Calculations on Al3 Ca2 Ga1 Ir2 in Cm, No. 8 with r²SCAN yield an absorption cross section per particle volume (C$_{abs}$/V) for a small sphere immersed in water, 400 to 700 nm of 25 μm²/μm³ and an absorption cross section per particle volume (C$_{abs}$/V) for a small sphere immersed in water, 700 to 1350 nm of 6.1 μm²/μm³. Calculations on FeNiRhGa in F-43m with r²SCAN yield an ε$_2$ at 0.5 eV excluding the intraband (Drude) term of 40, an ε$_2$ at 0.75 eV excluding the intraband (Drude) term of 16, an ε$_2$ at 1 eV excluding the intraband (Drude) term of 10, an ε$_2$ at 1.25 eV excluding the intraband (Drude) term of 8.1, an ε$_2$ at 1.5 eV excluding the intraband (Drude) term of 12 and an ε$_2$ at 2 eV excluding the intraband (Drude) term of 22. Calculations on Ga1 Li4 O6 Os1 in C2, No. 5 with r²SCAN yield an atomic volume of 9 A^3/atom. Calculations on Ge1 Mg2 Y1 in P4/mmm, No. 123 with r²SCAN yield an ε$_2$ at 0.5 eV excluding the intraband (Drude) term of 18, an ε$_2$ at 0.75 eV excluding the intraband (Drude) term of 19, an ε$_2$ at 1 eV excluding the intraband (Drude) term of 19, an ε$_2$ at 1.25 eV excluding the intraband (Drude) term of 17, an ε$_2$ at 1.5 eV excluding the intraband (Drude) term of 15 and an ε$_2$ at 2 eV excluding the intraband (Drude) term of 20. Calculations on Ga2 Pd1 Pt9 in P4/mmm, No. 123 with r²SCAN yield a mean Bader atomic volume of palladium of 13.7 Å³, a mean Bader atomic volume of platinum of 16.3 Å³ and a mean Bader atomic volume of gallium of 10.1 Å³. With r2SCAN+U, we obtain for Ca2 Cr1 Hf1 O6 in P2$_1$/c, No. 14 a NN Cr–O separation of 1.90 Å, a NN Hf–O separation of 2.05 Å and a NN Ca–O separation of 2.35 Å. With r²SCAN, we obtain for Fe2 Ge1 Mn1 in P4/mmm, No. 123 a modulus of rigidity of 78.8 GPa, a Young's modulus (Y) of 204 GPa, a transverse contraction ratio of 0.30, a crystallographic density D$_x$ of 8.09 g/cc, a bulk modulus of 166 GPa and an A^U of 1.3. Calculations on Cs3Pb2NpS6 in C2/m with r2SCAN+rVV10 yield a mean Bader atomic volume of cesium of 36.6 Å³, a mean Bader atomic volume of lead of 25.4 Å³, a mean Bader atomic volume of neptunium of 18.5 Å³ and a mean Bader atomic volume of sulfur of 31.3 Å³.